Simulation summary

According to DFT (r2SCAN), orthorhombic Y<sub>2</sub>Pt<sub>2</sub>Al in Immm has a volume of 20.8 Å³/atom. At the DFT (r2SCAN) level, tetragonal MgZrCoRh in P4mm shows a volume of 15.8 Å³/atom. At the r2SCAN+rVV10 level, Rb4Cd3SnCl12 in Im-3m shows a Sn 5p orbital occupancy per atom of 1.4, a Cl 3p orbital occupancy per atom of 5.7 and a chlorine 3p band centre (filled states only, valence band top at zero) of -3.04 eV. According to DFT (r2SCAN), orthorhombic Nb<sub>4</sub>Sn<sub>2</sub>C in Pbam has a partial DOS of Nb 4d states at E<sub>F</sub> per eV and Nb atom of 0.71, a partial DOS of Sn 5s states at E<sub>F</sub> per eV and Sn atom of 0.012, a partial DOS of Sn 5p states at E<sub>F</sub> per eV and Sn atom of 0.14 and a partial DOS of C 2p states at E<sub>F</sub> per eV and C atom of 0.048. According to DFT (r2SCAN), hexagonal RhAuZn in P6<sub>3</sub>/mmc has a partial DOS of Rh 4d states at E<sub>F</sub> per eV and Rh atom of 0.28, a partial DOS of Au 5d states at E<sub>F</sub> per eV and Au atom of 0.051 and a partial DOS of Zn 3d states at E<sub>F</sub> per eV and Zn atom of 0.005. According to DFT (r2SCAN), orthorhombic Ca<sub>3</sub>Au<sub>4</sub>Sn<sub>4</sub> in Immm has an average atomic basin volume of calcium from Bader analysis of 14.6 Å3, an average atomic basin volume of gold from Bader analysis of 30.0 Å3 and an average atomic basin volume of tin from Bader analysis of 25.0 Å3. According to DFT (r2SCAN), orthorhombic Ag<sub>5</sub>PS<sub>4</sub>Cl<sub>2</sub> in Amm2 has a ⟨q<sub>Bader</sub>⟩(Ag) of 0.51 e, a ⟨q<sub>Bader</sub>⟩(P) of 1.39 e, a ⟨q<sub>Bader</sub>⟩(S) of -0.68 e and a ⟨q<sub>Bader</sub>⟩(Cl) of -0.61 e. According to r2SCAN+U shifted to the HSE06 gap, monoclinic Ba<sub>2</sub>V<sub>3</sub>O<sub>9</sub> in P2<sub>1</sub> has a n<sub>∞</sub> of 1.96, an ε<sub>inf</sub> of 3.86, a refractive index at 589 nm of 2.01, a double refraction at long wavelengths of 0.061, a Δn at 589 nm of 0.068 and a V-number of 30. According to r2SCAN+rVV10, monoclinic C<sub>14</sub>H<sub>12</sub>Cl<sub>2</sub>CuN<sub>4</sub>S<sub>2</sub> in P2<sub>1</sub> has a net magnetic moment μ of 0.00 μB/atom. According to DFT (r2SCAN), tetragonal VRhPdZn in P4mm has a partial DOS of V 3d states at E<sub>F</sub> per eV and V atom of 0.95, a partial DOS of Rh 4d states at E<sub>F</sub> per eV and Rh atom of 0.31, a partial DOS of Pd 4d states at E<sub>F</sub> per eV and Pd atom of 0.20 and a partial DOS of Zn 3d states at E<sub>F</sub> per eV and Zn atom of 0.008. At the DFT (r2SCAN) level, trigonal RhIr<sub>2</sub>O<sub>6</sub> in P321 shows a calculated bandgap energy of 0.00 eV. According to r2SCAN+rVV10, TiTeSe4 in C2/m has a shortest Ti–Se distance of 2.58 Å and a shortest Te–Se distance of 2.75 Å.